Simulation summary

At the r2SCAN meta-GGA level, a (001)-oriented surface of CaO₂ (I4/mmm) shows a surface energy of 0.21 J/m². At the an independent-particle absorption spectrum (r2SCAN+U, shifted to HSE06's gap) level, O₅SrV₂ (Pmmn) (gap: HSE06, wavelength: 319, thickness: 500) shows a calculated height of the onset of absorption above the band gap of 0.07 eV, a refractive index at 319 nm of 2.27 and a birefringence at 319 nm of 0.552.